Calculated properties

DFT (r2SCAN) predicts that a slab cut parallel to the (100) plane of Ti2ZnAl3 (roughly 8 angstroms thick, using the ordered phase's crystallographic axes) has a work function Φ of 4.22 eV.
DFT (LDA) predicts that orthorhombic ZrAsS(100) [Immm] (d_slab = 5.4 Å) has a work function Φ of 3.89 eV.
TM gives the (001) surface of Ti2Mo [I4/mmm] (14.1 Å film) a work function Φ of 3.55 eV.
DFT (PBEsol) gives a (100) film of TiPt8 (about 8 Å thick, with Rh for the outermost Pt) a work function Φ of 4.56 eV.